Task: estimate the PBEsol ΔSCF on r²SCAN+rVV10 geometries result for a surface Ta atom (bonded to H and 10 Ta, and to O of the adsorbate; 0.1 Å above the adsorbate-free surface's top heavy atom) beside reacted iPrOH (split into C3H7O (on Ta) and H (on Ta)) on bare (110)-oriented tantalum surface (coverage 0.81 per nm²) (remark: other products may be lower).
Answer: core-level Ta 4f7/2 binding energy (from the Fermi level, calibrated to one measured line) 22.21 eV and core-level Ta 4f7/2 binding-energy shift (relative to the substrate's own line) 0.65 eV